At the r²SCAN + T-matrix and Boltzmann transport level, Zn on Si's site in 3C-SiC (F-43m) (charge -2, no free-carrier scattering) (remark: this method missed its lab check on dopants that give free carriers; the defect's scattering is probably a little low; may not be converged in the phonon mesh) shows a lattice thermal conductivity at 300 K (1e17 defects/cm³) of 503 W/(m K), a lattice thermal conductivity at 300 K (1e18 defects/cm³) of 485 W/(m K), a lattice thermal conductivity at 300 K (1e19 defects/cm³) of 406 W/(m K), a lattice thermal conductivity at 300 K (1e20 defects/cm³) of 245 W/(m K) and a lattice thermal conductivity at 300 K (1e21 defects/cm³) of 112 W/(m K).

At the PBEsol (partly with r²SCAN force constants) + T-matrix and Boltzmann transport level, a Mg-for-Zn substitution in indium gallium zinc oxide (R3m) (ordered structure, neutral defect, directionally averaged) (remark: the same calculation in r2SCAN missed its lab check; the real, disordered material conducts heat much less well) shows a lattice thermal conductivity at 300 K (1e17 defects/cm³) of 23.2 W/(m K), a lattice thermal conductivity at 300 K (1e18 defects/cm³) of 23.2 W/(m K), a lattice thermal conductivity at 300 K (1e19 defects/cm³) of 23.1 W/(m K), a lattice thermal conductivity at 300 K (1e20 defects/cm³) of 22.0 W/(m K) and a lattice thermal conductivity at 300 K (1e21 defects/cm³) of 17.5 W/(m K).

According to r²SCAN + T-matrix and Boltzmann transport, a B interstitial in gallium arsenide (1×10²⁰ cm⁻³ of defects in the +1 charge state, neglecting phonon-carrier scattering) (remark: this method missed its lab check on dopants that give free carriers; the defect's scattering is probably a little low) has a lattice thermal conductivity at 300 K (with only the defect's force-constant change, as if it had no mass) of 21.7 W/(m K).

According to PBEsol (partly with r²SCAN force constants) + T-matrix and Boltzmann transport, interstitial Fe in C (Fd-3m) (neutral, 2 unpaired electrons) (remark: the same calculation in r2SCAN missed its lab check; leaves out scattering by the defect's spin or reorientation; rough, as it's largely extrapolated to long waves; from a small supercell, whose images affect the defect strongly) has a lattice thermal conductivity at 300 K (1e21 defects/cm³) of 126 W/(m K).

According to PBEsol (partly with r²SCAN force constants) + T-matrix and Boltzmann transport, a Mo-for-Ga substitution in gallium phosphide (1×10²⁰ cm⁻³ of defects in the -1 charge state, neglecting phonon-carrier scattering) (remark: the same calculation in r2SCAN missed its lab check on dopants that give free carriers; from a small supercell, whose images affect the defect strongly) has a lattice thermal conductivity at 300 K (with only the defect's mass change) of 75.4 W/(m K).

According to HSE06 (partly with r²SCAN force constants) + T-matrix and Boltzmann transport, a vacancy on In's site in bixbyite indium oxide (Ia-3) (In site with C2 symmetry, charge state -3, free-carrier scattering neglected) (remark: the same calculation in r2SCAN missed its lab check on dopants that give free carriers; the defect's scattering is probably a little low; the change in the bonds probably reaches beyond the atoms calculated; a lower structure may have been missed; this charge state may not be the stable one) has a lattice thermal conductivity at 300 K (1e17 defects/cm³) of 12.8 W/(m K), a lattice thermal conductivity at 300 K (1e18 defects/cm³) of 12.7 W/(m K), a lattice thermal conductivity at 300 K (1e19 defects/cm³) of 12.3 W/(m K) and a lattice thermal conductivity at 300 K (1e20 defects/cm³) of 9.90 W/(m K).

According to HSE06 (partly with r²SCAN force constants) + T-matrix and Boltzmann transport, an As interstitial in beta-silicon nitride (charge state +2, 1 unpaired electron, free-carrier scattering neglected, defect concentration 1×10²⁰ cm⁻³, directionally averaged) (remark: the same calculation in r2SCAN missed its lab check on dopants that give free carriers; the defect's scattering is probably a little low; leaves out scattering by the defect's spin or reorientation; this method makes the pure crystal's conductivity far too high; rough, as an atom is too loosely held to be harmonic) has a lattice thermal conductivity at 300 K (with only the defect's force-constant change, as if it had no mass) of 120 W/(m K).

At the PBEsol (partly with r²SCAN force constants) + T-matrix and Boltzmann transport level, a Ni-for-Al substitution in aluminum nitride (charge state 0, 3 unpaired spins, defect concentration 1e20 cm⁻³, isotropic average) (remark: the same calculation in r2SCAN missed its lab check; leaves out scattering by the defect's spin or reorientation) shows a lattice thermal conductivity at 300 K (free paths limited by boundaries to 20 nm) of 28.4 W/(m K), a lattice thermal conductivity at 300 K (free paths limited by boundaries to 100 nm) of 59.3 W/(m K) and a lattice thermal conductivity at 300 K (free paths limited by boundaries to 1000 nm) of 102 W/(m K).